Crystal; Symmetry; Functional; Remark; Ag2Au–Pt2Au mixing energy (C2/c endmembers as reference) [meV atom⁻¹]
AuPtAg; C2/c, monoclinic; optB88-vdW; doubtful: it includes the strain energy of another functional's geometry; -12.38